HSE06@PBE gives hexagonal aluminum indium oxide AlInO3 (P6_3/mmc) a calculated smallest direct gap of 4.355 eV. DFT (PBEsol) gives monoclinic SnC2Si2 (Cm) a formation energy of 0.5 eV per atom.